Computed values

| Crystal | Case | Method | Remark | Result |
|---|---|---|---|---|
| amorphous phase of Zn2SiO4 | reaction Si-O + CH3OH → Si-OCH3 + H-O of one molecule with one Si-O bond, at one 1.66 Å bond picked as typical, with the attacked Si bonded to 4 O, and the leaving O to 2 Si and 1 Zn at angles of 120° and 121° to the bond | PBE0-D3(BJ) on r2SCAN+rVV10 geometries | the same calculation in r2SCAN+rVV10 missed its lab check on reaction energies; a learned potential made the glass; other bonds change too; the search is unsure in glasses with a metal; includes a lasting rearrangement of the glass | reaction energy ΔE referenced to the isolated molecule and the bare glass, negative if favorable 2.31 eV |
| amorphous phase of Zr2Al2O7 | reaction Zr-O + NH3 → Zr-NH2 + H-O of one molecule with one Zr-O bond, at one 2.17 Å bond picked as typical, with the attacked Zr bonded to 8 O, and the leaving O to 1 Al and 2 Zr at angles of 97° and 112° to the bond | PBE0-D3(BJ) on r2SCAN+rVV10 geometries | the same calculation in r2SCAN+rVV10 missed its lab check on reaction energies; a learned potential made the glass; other bonds change too; the search is unsure in glasses with a metal; the attacked bond doesn't fully break | reaction energy ΔE referenced to the isolated molecule and the bare glass, negative if favorable 2.38 eV |
| reaction Al(hfac)(CH3)2* → Al(hfac)(CH3)* + CH3* on Al/Cu-terminated η2-CuAl(001) (axes b < c < a) | hfac: hexafluoroacetylacetonate | r2SCAN+rVV10//rev-vdW-DF2 | this method puts whole depositions too far uphill | energy of reaction with all species adsorbed separately -0.55 eV |
| elementary step *SiBrI → *SiI + *Br over Sc/Si-terminated ScSi(010) (lattice parameters ordered c < a < b) | - | r2SCAN+rVV10//rev-vdW-DF2 | not checked against measurements | energy of reaction with all species adsorbed separately -1.81 eV |
| *H2O + *O → 2 *OH over Ti5Si3(0001) (Si/Ti-terminated) | - | rev-vdW-DF2 | not checked against measurements; the program warned about an electronic state; an adsorbed atom has sunk below the surface | energy of reaction with all species adsorbed separately -0.35 eV |
| Si(111), with one H on each top Si atom | etch step (*Si)SiF3 + F(g) → *Si• + SiF4(g) (F• breaking the last Si-Si back bond), 1.15 nm² cell | RPBE//r2SCAN+rVV10 | not checked against measurements; its electronic state is in doubt | reaction energy before product desorption, relative to the separated reactants -3.77 eV; ΔE_des of the gaseous product -0.11 eV |
| the reaction SiH3Cl* → SiH2Cl* + H* on Si-terminated tetragonal MoSi2(112) precovered with 16.9 F per nm² | 1.24 nm² cell | optB88-vdW//rev-vdW-DF2 | not checked against measurements; the surface itself rearranges; the layer rearranges into a higher form than its reference, and a lower one may exist; the layer has a lower arrangement that the search missed; may include a further rebuilding of the surface | energy of reaction with all species adsorbed separately 0.99 eV |
| amorphous phase of As2Se3 | reaction As-Se + HCl → As-Cl + H-Se of one molecule with one As-Se bond, at one 2.43 Å bond picked for a low transition state and for a low product, with the attacked As bonded to 3 Se, and the leaving Se to 2 As at an angle of 88° to the bond | rev-vdW-DF2 on r2SCAN+rVV10 geometries | the same calculation in r2SCAN+rVV10 missed its lab check on reaction energies; a learned potential made the glass | reaction energy ΔE referenced to the isolated molecule and the bare glass, negative if favorable -0.32 eV |
| dissociation of adsorbed CH3NC(CH3)NC into adsorbed CH2NC(CH3)NC and H on Co(0001) | - | optB88-vdW//rev-vdW-DF2 | not checked against measurements | energy of reaction with all species adsorbed separately 0.17 eV |
| reaction Ru(EtCp)2* → Ru(EtCp)* + (EtCp)* on Al/Ru-terminated RuAl(110) | - | optB88-vdW//rev-vdW-DF2 | this method puts whole depositions too far uphill | energy of reaction with all species adsorbed separately -1.70 eV |
| hydroxylated rutile SnO2(110) with 4.7 terminal OH and 4.7 bridging OH per nm² | reaction O-H* + Sn(NEtMe)4 → O-Sn(NEtMe)3* + HNEtMe (first ligand exchange), 1.29 nm² cell | rev-vdW-DF2//r2SCAN+rVV10 | not checked against measurements; sensitive to the slab's thickness | energy of the separated products relative to the separated reactants, at the best site found -1.05 eV |
| elementary step CH3CH2OH* → CH2CH2OH* + H* on Mo(110) precovered with 2.3 cyclopentadienyl groups per nm² | 1.75 nm² cell | r2SCAN+rVV10//rev-vdW-DF2 | not checked against measurements | energy of reaction with all species adsorbed separately -0.50 eV |
| the reaction N2* → 2 N* on Si-terminated Mo5Si3(110) | - | rev-vdW-DF2 | not checked against measurements | energy of reaction with all species adsorbed separately -1.48 eV |
| reaction Al(N(CH3)2)Cl* → Al(N(CH3)2)* + Cl* on Al/Cu-terminated θ-CuAl2(101) | - | RPBE//rev-vdW-DF2 | this method puts whole depositions too far uphill | energy of reaction with all species adsorbed separately 0.27 eV |
| amorphous Si2N2O terminated with 1.7 NH2, 3.4 OH and 3.4 NH groups per nm² | etch step (*NH)(*O)SiF2 + HF(g) → (*NH)SiF3 + *OH (HF breaking the Si-O back bond; once the site has reacted with 1 HF), at the Si that starts bonded to F at 1.58, F at 1.60, O at 1.62 and N at 1.68 Å, whose 1.62 Å bond breaks, 1.18 nm² cell | HSE06-D3(BJ)//r2SCAN+rVV10 | not checked against measurements; its edge-sharing tetrahedra may be unusually reactive; one patch of a glass that a learned potential made; one site of one small amorphous model; the surface is metastable, as it has a lower form | E_rxn (product minus isolated reactants) -0.13 eV |
| Hf(NH2)F4(ads) → Hf(NH2)F3(ads) + F(ads) on HfN(100) with mixed Hf/N termination | - | r2SCAN+rVV10//rev-vdW-DF2 | this method puts whole depositions too far uphill | energy of reaction with all species adsorbed separately 0.55 eV |
| CNH2* dissociation into NH2* and C* on the Al/Co-terminated CoAl(110) surface | - | r2SCAN+rVV10//rev-vdW-DF2 | not checked against measurements; the slab's lower magnetic state isn't used | energy of reaction with all species adsorbed separately 0.09 eV |
| the reaction PtO(CH2CHCH2)* → PtO* + CH2CHCH2* on Pt(111) | - | rev-vdW-DF2 | this method puts whole depositions too far uphill | energy of reaction with all species adsorbed separately -0.22 eV |
| reaction Ru(EtCp)(dmpd)* + H* → Ru(dmpd)* + EtCpH* on Ru(10-11) | EtCpH: 1-ethylcyclopentadiene, dmpd: 2,4-dimethylpentadienyl | r2SCAN+rVV10//rev-vdW-DF2 | this method puts whole depositions too far uphill | energy of reaction with all species adsorbed separately -3.04 eV |
| hydrogen-covered AlN(0001) | reaction N2H4(g) + H* → N2H3* + H2(g) (exchange with a surface group; the molecule's H atom bonds to the surface group's H atom, and the rest of the molecule stays on the surface) at a surface Al atom, H on three top atoms in four, 1.00 nm² cell | RPBE//r2SCAN+rVV10 | not checked against measurements; other bonds change too | net energy change from isolated reactants to isolated products -2.40 eV; ΔE (separated reactants → adsorbed products, before desorption) -2.48 eV; volatile by-product desorption energy 0.08 eV |
| OH-terminated α-cristobalite SiO2(101) (4.9 single silanols/nm²) | etch step (*O)SiF3 + HF(g) + NH3(g) → *OH + NH3(g) + SiF4(g) (HF breaking the last Si-O back bond, with NH3 as the proton's relay; once the site has reacted with 2 HF), 1.63 nm² cell | ωB97M-V//r2SCAN+rVV10 with a CCSD(T) cluster correction | not checked against measurements | energy of reaction between the separated reactants and the separated products -0.09 eV; reaction energy before product desorption, relative to the separated reactants -0.91 eV; desorption energy (E_des) of both product molecules 0.81 eV |
| splitting of chemisorbed CH3CH(CH2)CH3 into adsorbed CH3C(CH2)CH3 and a hydrogen adatom on Al-terminated Ni2Al3(10-11) | - | r2SCAN+rVV10//rev-vdW-DF2 | not checked against measurements | energy of reaction with all species adsorbed separately -0.14 eV |
| bare p(2×2) reconstruction of Ge(100), dimers buckled | reaction SiH3* → SiH2* + H* (further dissociation; following SiH3(NiPr2) → SiH3* + NiPr2*; the grafted Si is bonded to one Ge of the surface), 1.28 nm² cell | RPBE//r2SCAN+rVV10 | not checked against measurements; a state may be no true minimum | reaction energy 0.60 eV |
| the reaction Ir(acac)3* → Ir(acac)2* + acac* on Ir(100) | acac: acetylacetonate | r2SCAN+rVV10//rev-vdW-DF2 | this method puts whole depositions too far uphill | energy of reaction with all species adsorbed separately -2.56 eV |